DFT results

Al(CH3)2(ads) on (Al,Ni)-terminated NiAl(110) with PF3(ads) already present at 3.2 nm⁻², 0.94 nm² cell; rev-vdW-DF2 (remark: this method missed its lab check on clean surfaces); formation energy, ΔE_form, using solid Al, CH4 gas and H2 gas as references 0.38 eV; coverage-induced change in adsorption energy from the clean surface (positive if weaker) 0.17 eV
CH2CCHC(CH2)O adsorbed on η2-CuAl(001) terminated by Al and Cu (axes b < c < a); optB88-vdW//rev-vdW-DF2 (remark: the same calculation in rev-vdW-DF2 missed its lab check); E_f [CH4(g)/H2O(g)/H2(g) reference] 4.20 eV
interstitial H near the SiO2/GaN(1-100) interface, 3.3 Å into the amorphous SiO2 from interface 1, bonded to 1 O at charge +1, bonded to 1 Si at charge -1, Fermi level at the VBM of GaN, against H2 molecules; HISS (remark: one site in one model; its depth differs with its charge; not checked against measurements); defect formation energy in charge state +1 -2.87 eV
CHOH on Rh(211) in the presence of preadsorbed acac (1.7 ligands/nm²), 1.78 nm² cell, acac: acetylacetonate; rev-vdW-DF2 (remark: this method missed its lab check on clean surfaces); E_f [CH4(g)/H2O(g)/H2(g) reference] 0.70 eV
interstitial H near the Al2SiO5/GaN(0001) interface, 5.0 Å into the amorphous Al2SiO5 from interface 1, the Ga face, (0001), of GaN against Al2SiO5, bonded to 1 O at charge +1, bonded to 1 Si at charge -1, Fermi level at the VBM of GaN, against H2 molecules; HISS (remark: one site in one model; not checked against measurements); defect formation energy in charge state +1 -3.73 eV; defect formation energy in charge state -1 3.71 eV
Al(CH3)2 adsorbed on the ZrAl3(110) surface, D0₂₃ structure, Al-terminated; rev-vdW-DF2 (remark: this method missed its lab check; some starts fell apart, so it may be short-lived); formation energy, ΔE_form, using solid Al, CH4 gas and H2 gas as references 0.54 eV
cyclo[CCHCHCH(O)CHCH] adsorbed on Ir(100); rev-vdW-DF2 (remark: this method missed its lab check); E_f [H2O(g)/CH4(g)/H2(g) reference] 5.30 eV
SiH3SiH2SiH2 on Si-terminated Mo3Si(110) with 5.9 I atoms per nm² preadsorbed, 1.35 nm² cell; optB88-vdW//rev-vdW-DF2 (remark: the same calculation in rev-vdW-DF2 missed its lab check on clean surfaces); formation energy w.r.t. SiH4(g) + H2(g) 0.24 eV